r2SCAN+rVV10 run on Sc-doped, O-deficient Pca2_1 Hf0.5Zr0.5O2 with Sc on 6.25% of cation sites and O vacancies on 1.56% (charge-compensating) plus 3.12% (uncompensated) of the O sites, fully relaxed, single Hf15Zr15Sc2O61 SQS finished: mean BEC of Sc = 4.04 e, mean BEC of Hf = 5.18 e, mean BEC of Zr = 5.15 e, mean BEC of O = -2.67 e
r2SCAN+rVV10 run on monoclinic (P21/c) Hf0.5Zr0.5O2 with Sc on 12.5% of the cation sites and compensating vacancies on 3.12% of the O sites, clamped to the polar phase's (001) plane at +2% biaxial strain, in its own lowest orientation, one quasi-random Hf14Zr14Sc4O62 cell finished: mean BEC of Sc = 3.89 e, mean BEC of Hf = 5.12 e, mean BEC of Zr = 5.18 e, mean BEC of O = -2.58 e
r2SCAN+rVV10 run on Sc-doped monoclinic HfO2 (P21/c) with Sc on 6.25% of cation sites and charge-compensating vacancies on 1.56% of O sites, on a (111) polar-phase template at +1% epitaxial strain, in its own energetically favored orientation, one Hf30Sc2O63 quasirandom configuration finished: mean BEC of Sc = 3.91 e, mean BEC of Hf = 5.13 e, mean BEC of O = -2.57 e
r2SCAN+rVV10 run on tetragonal HfO2 (P42/nmc) with cation sites 6.25% occupied by Sc and O sites 1.56% vacant for compensation and 1.56% vacant uncompensated, fully relaxed, single Hf30Sc2O62 SQS (remark: the tetragonal cell is distorted, and is tetragonal only on average) finished: mean BEC of Sc = 3.49 e, mean BEC of Hf = 5.16 e, mean BEC of O = -2.61 e
r2SCAN+rVV10 run on Sc-doped monoclinic ZrO2 (P21/c) with Sc on 6.25% of cation sites and charge-compensating vacancies on 1.56% of O sites, on a (111) polar-phase template at 0% epitaxial strain, in its own energetically favored orientation, one Zr30Sc2O63 quasirandom configuration (remark: the monoclinic phase is strongly distorted) finished: mean BEC of Sc = 3.94 e, mean BEC of Zr = 5.32 e, mean BEC of O = -2.66 e
r2SCAN+rVV10 run on Sc,Ta-codoped polar orthorhombic HfO2 (Pca2₁) with 3.12% Sc and 3.12% Ta on the cation sites, fully relaxed, single Hf30ScTaO64 SQS finished: mean BEC of Sc = 4.03 e, mean BEC of Hf = 5.21 e, mean BEC of Ta = 6.21 e, mean BEC of O = -2.60 e
r2SCAN+rVV10 run on polar orthorhombic (Pca21) HfO2 with Sc on 12.5% of the cation sites and compensating vacancies on 3.12% of the O sites, (111) film, in-plane biaxial strain -2%, a single quasi-random Hf28Sc4O62 configuration finished: mean BEC of Sc = 3.94 e, mean BEC of Hf = 5.15 e, mean BEC of O = -2.58 e
r2SCAN+rVV10 run on tetragonal P42/nmc HfO2 with Sc substituting 12.5% of the cation sites and charge-compensating vacancies on 3.12% of the O sites, fully relaxed, single Hf28Sc4O62 SQS (remark: the tetragonal cell is distorted, and is tetragonal only on average) finished: mean BEC of Sc = 3.89 e, mean BEC of Hf = 5.20 e, mean BEC of O = -2.60 e
r2SCAN+rVV10 run on monoclinic (P21/c) Hf0.5Zr0.5O2 with Sc on 3.12% of the cation sites and Ta on 3.12% of the cation sites, stress-free, one quasi-random Hf15Zr15ScTaO64 cell finished: mean BEC of Sc = 3.99 e, mean BEC of Hf = 5.19 e, mean BEC of Zr = 5.26 e, mean BEC of Ta = 6.23 e, mean BEC of O = -2.61 e
r2SCAN+rVV10 run on wurtzite GaN with Sc on 41.7% of the cation sites, with the dopants confined to every second basal plane, stress-free, Ga28Sc20N48 cell finished: mean Z*⊥(Sc), perpendicular to c = 3.14 e, mean Born effective charge of scandium parallel to the c axis = 3.22 e, mean Z*⊥(Ga), perpendicular to c = 2.76 e, mean Born effective charge of gallium parallel to the c axis = 2.80 e, mean Z*⊥(N), perpendicular to c = -2.91 e, mean Born effective charge of nitrogen parallel to the c axis = -2.98 e
r2SCAN+rVV10 run on scandium and tantalum co-doped tetragonal-phase HfO2 (P42/nmc), at 6.25% and 6.25% of cation sites, respectively, fully relaxed, single Hf28Sc2Ta2O64 SQS (remark: the cell is held, and may deform if free) finished: mean BEC of Sc = 4.02 e, mean BEC of Hf = 5.27 e, mean BEC of Ta = 6.21 e, mean BEC of O = -2.63 e
r2SCAN+rVV10 run on monoclinic (P21/c) HfO2 with Sc on 9.38% of the cation sites and P on 9.38% of the cation sites, stress-free, one quasi-random Hf26Sc3P3O64 cell finished: mean BEC of Sc = 3.89 e, mean BEC of Hf = 5.08 e, mean BEC of P = 4.50 e, mean BEC of O = -2.46 e